Ba₃SrTe₂Se₂ (space group R3̄m, #166) was studied in r2SCAN+rVV10, where its average volume per atom equals 37.9 Å^3/atom.